According to r2SCAN meta-GGA, TiCoSi (Pnma) (spin-paired calculation) has a B0 of 196 GPa.